Calculations on orthorhombic ordered PdGe0.5Si0.5 [Pmn2_1] with PET-OMat-S (machine-learned potential) yield a lowest optical phonon at the zone centre (negative if imaginary) of 82.63 cm⁻¹.
Calculations on the (010) surface of Cd2SnO4 [Pbam] (10.0 Å film) with CHGNet 0.3.0+D3(BJ) (machine-learned potential) yield a surface energy of 0.95 J/m².
With PBEsol, we obtain for a neutral antimony monovacancy in a sheet of SnBiSbTe4 (28-atom cell, from the pure elements) (remark: doubtful: it includes the strain energy of another functional's geometry) a defect formation energy of 2.26 eV.
Calculations on cubic magnesium plumbide (Mg2Pb) [Fm-3m] with SevenNet-0 (machine-learned potential) yield an energy of formation of -0.05 eV per atom. When Mg2Pb (Fm-3m) is measured, the formation enthalpy is -52.72 kJ/mol (antifluorite, 300 K).
With rigid-ion Morse (force field), we obtain for orthorhombic MgZn2O3 [Cmc2_1] a volume of 11.8 Å³ per atom.
Calculations on a (010) slab of monoclinic PtNiGeSi [P2_1/m] (5.3 Å film) with PBE yield a work function of 4.64 eV.
Calculations on rhombohedral manganese(II) oxide (MnO) [R-3m] (under +4.5% of biaxial strain in the (0001) plane) with r²SCAN yield a largest spin moment on one atom of 4.223 μB. As measured, unstrained MnO (AF rB1 (rhombohedrally distorted B1), R-3m) has an ordered moment of 4.45 μB (for Mn).
With PBE0@PBE, we obtain for a film, in (110) orientation, of SrCa2F6 (about 10 Å thick ({111} on the underlying cubic axes), with Br for the outermost F) an electron affinity of 2.61 eV.